DFT results

The (1 0 0) facet of NdNiSb2 in P4/nmm (4.3 Å film) was studied in PBEsol+SOC, where its density of states within about 0.2 eV of the Fermi level equals 1.408 states/eV per atom and its largest spin moment on one atom equals 3.100 μB.

Within PET-MAD-S 1.6 (machine-learned potential), the (1 0 0) facet of TlAuI6 in C2/m (21.6 Å film) is found to have a surface energy of 0.14 J/m².

The (1 1 0) facet of MgZr2Ti in P4/mmm (8.5 Å film) was studied in r²SCAN, where its density of states within about 0.2 eV of the Fermi level equals 1.194 states/eV per atom.

NaCu3Hg2Ge2S8 in C2 was studied in HSE06, where its energy of mixing from Na2HgGeS4 and Cu2HgGeS4 in the I-42m structure equals 19.72 meV/atom.

A neutral antimony-on-indium antisite defect (Sb_In) (site 1 of 4) in In4Ga2AsSb5 in P3m1 (36-atom cell) was studied in SOGGA (remark: doubtful), where its net spin moment of the cell equals 0.373 μB and its largest spin moment on one atom equals 0.047 μB.

Within HSE06, Pd5Cu7 in C2/m is found to have a density of states within about 0.4 eV of the Fermi level of 0.236 states/eV per atom.

Within HSE06, the (0 0 1) facet of β-LiAlH4 (10.4 Å film) is found to have a calculated band gap of 5.37 eV.

Within LDA, a cobalt-on-niobium substitution (Co_Nb) (12-fold site) in Nb5Se4 in I4/m (1 in 15) (remark: doubtful: it includes the strain energy of another functional's geometry) is found to have a substitution energy of 0.91 eV.

A nanosheet of ordered MoSe1.5Te0.5 in P2/m (3 layers) was studied in rev-vdW-DF2, where its cleavage energy equals 0.38 J/m².

The (10-10) facet of Mg3Ir2RhGa3 in P-62m (12.6 Å film) was studied in PBEsol, where its density of states within about 0.2 eV of the Fermi level equals 0.393 states/eV per atom.

ordered AgSe0.5S1.5 in Cc was studied in r²SCAN, where its volume equals 22.4 Å³ per atom.

Within r²SCAN, the (0 1 0) facet of InGaPAs in Pmm2 (14.2 Å film) is found to have an electron affinity of 4.29 eV.

Within PBEsol+U, Mg3Be3NiO8 in C2/m (remark: doubtful: the cell and its end members may not have kept one structure) is found to have an energy of mixing from Mg6NiO8 and Be6NiO8 in the Fm-3m structure of 111.3 meV/atom.

The (1 1 0) facet of VCo2Ga3 in P4/mmm (5.9 Å film) was studied in PBEsol (remark: doubtful), where its work function equals 4.67 eV.

The (100) surface of RuIn3 in P42/mnm (10.5 Å film) was studied in r²SCAN+rVV10, where its work function equals 4.13 eV.

A thin film exposing the (100) face of ZrPd2Zn2 (about 11 Å thick (on the ordered crystal's own axes), with Ni for the outermost Pd) was studied in r²SCAN, where its work function equals 4.45 eV.